Within DFT-HSE06, a complex of the Si vacancy and the H interstitial (V(Si)–Hᵢ) in 3C-carborundum (F4̄3m, cubic) (3C polytype, charge -1, spin 1, about C3v symmetry, nucleus: C with 4 Si at 1.88 to 1.91 Å, 2.97 Å from the atom with the most spin, mean of 6 alike) is found to have an isotropic ¹³C hyperfine coupling a of 6.85 MHz, an axial ¹³C hyperfine coupling b (A∥ = a + 2b) of 1.76 MHz, a net spin on the atom (in its Voronoi cell) of 0.031 electrons, a net s spin on the atom (in its PAW sphere) of 0.002 electrons and a net p spin on the atom (in its PAW sphere) of 0.018 electrons.